Computed values

ferroelectric orthorhombic hafnia, point defect W_Hf, charge -2, spin 1, about C1 symmetry, nucleus: Hf with 8 O at 2.03 to 2.76 Å, 3.7 Å from the atom with the most spin
functional: hybrid DFT (HSE06)
remark: hardly checked against measurements for such a metal; this charge is never the stable one; the electron may be partly the host's own; the isotropic part lacks core polarization
Hf-177 isotropic HFCC: 7.56 MHz
¹⁷⁷Hf dipolar HFC A_dip (A∥ = A_iso + 2A_dip): 0.25 MHz

InGaZnO4 in a low-density amorphous state at 5.24 g/cm³, O atom (neighbours Ga at 1.88 Å (which has 4 O), In at 2.10 Å (6 O), Zn at 2.22 Å (5 O), In at 2.36 Å (5 O); 2.82 Å from the defect) at an O vacancy (charge +2; the missing O was bonded to 1 In, 1 Ga and 2 Zn; nearest metals In at 2.3 Å, Zn at 2.4 Å, Zn at 2.5 Å, Ga at 2.8 Å and Zn at 3.4 Å)
functional: r2SCAN with half a core hole
remark: such values missed their lab check; a learned potential made the glass
O K-edge XAS onset shift vs. the same atom in the defect-free structure: -0.92 eV
ΔE_centroid (O K-edge XAS, relative to the same atom without the defect): -0.44 eV